First-principles data

Q: What does PBEsol give for a (001) film of CaO2 (about 14 Å thick, with Ba for the outermost Ca)?
A: The ⟨d_NN⟩ is 1.776 Å, the thickness d from the bottommost to the topmost atom is 11.94 Å and the d_NN between a substituted site and the rest of the film is 2.424 Å.

Q: What does r²SCAN give for the (10-10) surface of Mg6AuBi2 (P-62m) (19.8 Å film)?
A: The ⟨d_NN⟩ is 2.814 Å, the height difference between the highest and lowest nuclei in the film is 17.86 Å and the min. internuclear distance is 2.724 Å.

Q: What does r²SCAN give for a (100) slab of BaMgAg2In (I-4m2) (9.0 Å thick film)?
A: The ⟨d_NN⟩ is 2.939 Å, the height difference between the highest and lowest nuclei in the film is 6.853 Å and the min. internuclear distance is 2.762 Å.

Task: estimate the r²SCAN result for a (110) slab of VMo (Pm-3m) (6.4 Å thick film).
Answer: ⟨d_NN⟩ 2.609 Å, height difference between the highest and lowest nuclei in the film 4.310 Å and min. internuclear distance 2.576 Å

Task: estimate the r²SCAN result for a (101) slab of Ti5Ru4Zn (P4/mmm) (9.0 Å thick film).
Answer: ⟨d_NN⟩ 2.542 Å, height difference between the highest and lowest nuclei in the film 8.028 Å and min. internuclear distance 2.426 Å

Q: What does r²SCAN give for a (110) slab of RbSnCl2I (P-1) (9.2 Å thick film)?
A: The ⟨d_NN⟩ is 2.744 Å, the height difference between the highest and lowest nuclei in the film is 8.108 Å and the min. internuclear distance is 2.472 Å.

Q: What does PBEsol give for a (11-20) thin film of BaTiF6 (thickness of about 7 Å, with substitution of the outermost F by Br)?
A: The ⟨d_NN⟩ is 2.122 Å, the thickness d from the bottommost to the topmost atom is 7.910 Å and the d_NN between a substituted site and the rest of the film is 2.440 Å.

Task: estimate the r²SCAN result for a (100) slab of BaAlSiF (P4/nmm) (8.4 Å thick film).
Answer: ⟨d_NN⟩ 2.516 Å, height difference between the highest and lowest nuclei in the film 6.530 Å and min. internuclear distance 2.431 Å